Computed values

Q: What does rev-vdW-DF2 give for Hf2Zr2GeSi (C2)?
A: The V/N is 19 Å^3/atom.

Q: What does PET-OMat-S (machine-learned potential) give for monoclinic Mg₃VO₄ (magnesium vanadium oxide) (P2/c) (remark: without LO-TO splitting)?
A: The highest Γ-point phonon frequency is 557 cm-1.